When NaLaTe2 in R-3m is calculated with PBEsol, the electron band mass is 0.47 m0.
We ran PBEsol on Ba8Sb3P in Amm2 (remark: doubtful: the cell and its end members may not have kept one structure) and found that its formation energy referenced to the I4/mmm phases of Ba$_{2}$Sb and Ba$_{2}$P is 14.35 meV per atom.
We ran vdW-DF-cx on CaIrPd in Imma and found that its D(E) averaged from about 0.2 eV below to about 0.2 eV above E$_{F}$ is 0.567 states/eV per atom.
When AgTl$_{2}$GaF$_{6}$ in P-3m1, no. 164 is calculated with r²SCAN+SOC, the mean atomic volume is 18.3 Å³/atom.
When Rh3Ir in Pm-3m (+1.5% uniaxial strain along [001]) is calculated with r²SCAN, the lowest optical phonon frequency at Γ (imaginary shown as negative) is 149.1 cm^-1.
We ran LDA on ordered Ge$_{0.4}$Sn$_{0.6}$ in R3m, no. 160 (+4.5% (0001) biaxial strain) and found that its theoretical energy gap is 0.00 eV.
We ran PBEsol on Th3P4-type zirconium(IV) nitride (+0.5% (110) biaxial strain) (remark: without LO-TO splitting) and found that its maximum zone-center phonon frequency (no LO-TO splitting) is 648 cm^-1.
We ran PBEsol on OsRuSe$_{4}$ in P2$_{1}$/c, no. 14 and found that its D(E) averaged from about 0.4 eV below to about 0.4 eV above E$_{F}$ is 0.433 states/eV per atom, its modulus of rigidity (Hill average) is 108.7 GPa, its polycrystalline Young's modulus (Hill) is 269.1 GPa, its maximum zone-centre vibrational frequency of the computational cell is 278.0 cm^-1, its formation energy referenced to the Pa-3 phases of RuSe$_{2}$ and OsSe$_{2}$ is -1.141 meV per atom and its ν (Hill average) is 0.238.